DFT results

With r2SCAN, we obtain for an additional B atom in a-W₂N (avg. over cells, site of lowest energy) (remark: a most stable site has a host atom moved to another place, and a lower one may have been missed; a learned potential made the glass) a distance from B to the nearest host atom of 2.17 Å and a coordination number of B of 7.